Computed values

Y3Ga4Ge2 (space group C2/m, #12) by r2SCAN meta-GGA => number of electrons in occupied 4s states per Ge atom 1.2, DOS-weighted average of E − EF over occupied Ge 4s states -9.51 eV, number of electrons in occupied 4p states per Ge atom 2.9, DOS-weighted average of E − EF over occupied Ge 4p states -3.53 eV
C5H5ClN2 (space group P2_1/c, #14) by r2SCAN+rVV10 => number of electrons in occupied 2p states per C atom 2.7, VBM-referenced center of mass of the occupied C 2p partial DOS -5.61 eV, number of electrons in occupied 1s states per H atom 0.6, VBM-referenced center of mass of the occupied H 1s partial DOS -6.87 eV, number of electrons in occupied 2p states per N atom 3.9, VBM-referenced center of mass of the occupied N 2p partial DOS -4.86 eV
C10H11N3O4 (space group P-1) by r2SCAN+rVV10 => number of electrons in occupied 2p states per C atom 2.6, VBM-referenced center of mass of the occupied C 2p partial DOS -5.13 eV, number of electrons in occupied 1s states per H atom 0.6, VBM-referenced center of mass of the occupied H 1s partial DOS -5.99 eV, number of electrons in occupied 2p states per O atom 4.7, VBM-referenced center of mass of the occupied O 2p partial DOS -3.29 eV
TaMoO5 (space group C2/c, #15) by r2SCAN+U => number of electrons in occupied 5d states per Ta atom 2.3, VBM-referenced center of mass of the occupied Ta 5d partial DOS -4.51 eV, number of electrons in occupied 4d states per Mo atom 3.4, VBM-referenced center of mass of the occupied Mo 4d partial DOS -4.23 eV, number of electrons in occupied 2p states per O atom 4.9, VBM-referenced center of mass of the occupied O 2p partial DOS -3.30 eV
CaFe6As4 (space group P-6m2, #187) by r2SCAN meta-GGA => number of electrons in occupied 3d states per Fe atom 6.7, DOS-weighted average of E − EF over occupied Fe 3d states -2.94 eV, number of electrons in occupied 4s states per As atom 1.7, DOS-weighted average of E − EF over occupied As 4s states -12.12 eV, number of electrons in occupied 4p states per As atom 4.1, DOS-weighted average of E − EF over occupied As 4p states -4.31 eV
AgSbCl6 (space group P4_2/m, #84) by r2SCAN+rVV10 => number of electrons in occupied 4d states per Ag atom 9.9, VBM-referenced center of mass of the occupied Ag 4d partial DOS -1.51 eV, number of electrons in occupied 5s states per Sb atom 1.3, VBM-referenced center of mass of the occupied Sb 5s partial DOS -10.95 eV, number of electrons in occupied 5p states per Sb atom 2.2, number of electrons in occupied 3p states per Cl atom 5.4
C10H10Br2Cl4N2O2U (space group C2/m) by r2SCAN+rVV10 => number of electrons in occupied 5f states per U atom 2.7, VBM-referenced center of mass of the occupied U 5f partial DOS -1.35 eV, number of electrons in occupied 2p states per C atom 2.7, VBM-referenced center of mass of the occupied C 2p partial DOS -4.83 eV, number of electrons in occupied 2p states per O atom 4.4, VBM-referenced center of mass of the occupied O 2p partial DOS -2.23 eV
YGe2 (space group Cmcm, #63) by r2SCAN meta-GGA => number of electrons in occupied 4d states per Y atom 2.1, DOS-weighted average of E − EF over occupied Y 4d states -2.29 eV, number of electrons in occupied 4s states per Ge atom 1.4, DOS-weighted average of E − EF over occupied Ge 4s states -8.12 eV, number of electrons in occupied 4p states per Ge atom 2.7, DOS-weighted average of E − EF over occupied Ge 4p states -2.48 eV
MgSn(CO3)2 (space group R-3, #148) by r2SCAN meta-GGA => number of electrons in occupied 2p states per O atom 4.8, VBM-referenced center of mass of the occupied O 2p partial DOS -4.14 eV
Nb2IrPd2 (space group Immm, #71) by r2SCAN meta-GGA => number of electrons in occupied 4d states per Nb atom 4.1, DOS-weighted average of E − EF over occupied Nb 4d states -2.72 eV, number of electrons in occupied 5d states per Ir atom 7.9, DOS-weighted average of E − EF over occupied Ir 5d states -3.22 eV, number of electrons in occupied 4d states per Pd atom 9.2, DOS-weighted average of E − EF over occupied Pd 4d states -3.56 eV
YSc2ZrO (space group P4/mmm, #123) by r2SCAN meta-GGA => number of electrons in occupied 2p states per O atom 5.0, DOS-weighted average of E − EF over occupied O 2p states -5.92 eV
Ba3Sn4Bi4 (space group Immm, #71) by r2SCAN+rVV10 => number of electrons in occupied 5p states per Ba atom 6.0, DOS-weighted average of E − EF over occupied Ba 5p states -14.53 eV, number of electrons in occupied 5s states per Sn atom 1.7, DOS-weighted average of E − EF over occupied Sn 5s states -6.92 eV, number of electrons in occupied 5p states per Sn atom 2.8, DOS-weighted average of E − EF over occupied Sn 5p states -2.75 eV